| formula | system | functional | remark | surface energy γ [J/m2] |
|---|---|---|---|---|
| WC-type NbN(11$\bar{2}$0) surface | 8.8 Å thick layer | GGA-PBE | doubtful: it includes the strain energy of another functional's geometry | 2.89 |